First-principles data

compound  symmetry  system  theory  remark  result
Si$_{0.5}$Ge$_{0.5}$(100)-(2×1):H, one H per dimer atom, with an added O areal density of 6.5 nm⁻²  -  recoil ejection of SiH from the surface, recoil group: whole SiH, direction: outward normal, Si-O bonds to surface: 3, depth of group's Si below highest atom: 1.21 Å, cell: 1.22 nm², temperature: 0 K  RPBE on r2SCAN geometries  not checked against measurements  frozen-atom removal energy (to take neutral SiH far away with every atom frozen) 12.73 eV
bare (110) surface of rutile TiO$_2$  -  reaction Ti* + 2 B(CH3)3(g) → [2 B in Ti's place, with 2 CH3 adsorbed]* + Ti(CH3)4(g) at a top Ti atom (originally bonded to 5 O), 1.15 nm² supercell  RPBE//r2SCAN+rVV10  not checked against measurements; a state may be metastable; sensitive to the slab's thickness  reaction energy of the conversion 2.94 eV
ferroelectric o-phase (Pca21) ZrO$_2$ (001) layer between two grounded Pd (111) contacts  -  t$_{FE}$ = 8 cation layers, Pd (fcc) strained to the FE, abrupt interfaces, single domain, P referenced to Fm-3m fluorite  PBEsol on r2SCAN+rVV10 geometries  the same calculation in r2SCAN+rVV10 missed its lab check; the electrode is strained by up to 5.9%; includes any change in the interface's bonding  change in the electron barrier on polarization switching (pointing away from the electrode minus toward it) -0.65 eV
TiSi$_2$  P6$_2$22, No. 180  C40, tension ∥ [2$\bar{1}$$\bar{1}$0], all other σ$_{ij}$ = 0  r²SCAN  -  true tensile stress (at 1% tensile strain) 3.15 GPa; true tensile stress (at 2.5% tensile strain) 7.47 GPa; true tensile stress (at 5% tensile strain) 13.7 GPa; true tensile stress (at 7.5% tensile strain) 18.5 GPa; true tensile stress (at 10% tensile strain) 22.1 GPa; true tensile stress (at 12.5% tensile strain) 24.3 GPa